Simulation summary

crystal	space group	method	result
magnesium lead tin selenide MgPb₂Sn₂Se₅	R3m, No. 160	PET-OMAD-S (machine-learned potential)	elastic constant C44 40.10 GPa; Poisson's ratio (Hill average) 0.296; longitudinal speed of sound in a polycrystal 3.505 km/s; transverse speed of sound in a polycrystal 1.888 km/s; elastic Debye temperature 211.9 K
Sc₂GeTe₄	Fd3̄m, No. 227	DFT (r2SCAN)	hole mass (harmonic mean over directions) 0.311 m_e; shear modulus (Hill average) 8.14 GPa; Young's modulus (Hill average) 22.96 GPa; elastic constant C11 53.34 GPa; elastic constant C12 37.20 GPa